| Compound | System | Theory | Remark | Stable charge state at the VBM of amorphous HfO2 [e] | Stable charge state with the Fermi level at the conduction band minimum of a-HfO2 [e] |
|---|---|---|---|---|---|
| O vacancy with added N near the amorphous HfO2/amorphous SiO2 interface | 0.3 Å into the a-HfO2 from interface 1 | r2SCAN meta-GGA | one site in one model; shallow levels aren't counted | 2 | -1 |
| O-vacancy defect near the interface of an amorphous HfO2 film on amorphous Al2O3 | at a depth of 3.0 Å in amorphous Al2O3 from interface 1, 3-fold coordinated by Al | TASK | one site in one model; shallow levels aren't counted; a lower structure may be missing | 2 | 0.00 |